## orthorhombic Sn₃InAg₂ (Fmm2)
r²SCAN results
remark: doubtful
energy of mixing from AgIn2 and AgSn2 in the I4/mcm structure: -2.143 meV/atom